First-principles data

When GeS (Pnma) is measured, the refractive index is 3.267 (at 589 nm).
Q: What does r2SCAN+D4 with independent particles and HSE06's gap, at long wavelengths give for GeS [Cmcm] (gap: HSE06, wavelength: 589, thickness: 500)?
A: The long-wavelength refractive index (IPA) is 3.02 and the independent-particle birefringence Δn in the long-wavelength limit is 0.828.

Q: What does r2SCAN with independent particles and HSE06's gap, at long wavelengths give for YIrSeS2 [Pnma] (gap: HSE06, wavelength: 800, thickness: 500)?
A: The long-wavelength refractive index (IPA) is 3.36 and the independent-particle birefringence Δn in the long-wavelength limit is 0.382.

Q: What does r2SCAN with independent particles and HSE06's gap, at long wavelengths give for Sc2WO6 [P2/c] (gap: HSE06, wavelength: 589, thickness: 500)?
A: The long-wavelength refractive index (IPA) is 2.21 and the independent-particle birefringence Δn in the long-wavelength limit is 0.094.

Task: estimate the r2SCAN+rVV10 with independent particles and G0W0's gap, at long wavelengths result for KB3S5 [P1] (gap: G0W0, wavelength: 589, thickness: 500).
Answer: long-wavelength refractive index (IPA) 2.03 and independent-particle birefringence Δn in the long-wavelength limit 0.276

Q: What does r2SCAN with independent particles and HSE06's gap, at long wavelengths give for Cu2SnSiS4 [P3121] (gap: HSE06, wavelength: 589, thickness: 500)?
A: The long-wavelength refractive index (IPA) is 2.72 and the independent-particle birefringence Δn in the long-wavelength limit is 0.079.

Task: estimate the r2SCAN with independent particles and HSE06's gap, at long wavelengths result for PtGaIrSiS2 [P21] (gap: own, wavelength: 248, thickness: 500).
Answer: long-wavelength refractive index (IPA) 3.67 and independent-particle birefringence Δn in the long-wavelength limit 0.210

Q: What does r2SCAN with independent particles and G0W0's gap, at long wavelengths give for CaDy14ZrSe6S18 [C2] (gap: G0W0, wavelength: 589, thickness: 500)?
A: The long-wavelength refractive index (IPA) is 2.34 and the independent-particle birefringence Δn in the long-wavelength limit is 0.074.

Task: estimate the r2SCAN with independent particles and r2SCANh's gap, at long wavelengths result for Ca3HgTi4O12 [P21/m] (gap: own, wavelength: 589, thickness: 500).
Answer: long-wavelength refractive index (IPA) 2.33 and independent-particle birefringence Δn in the long-wavelength limit 0.039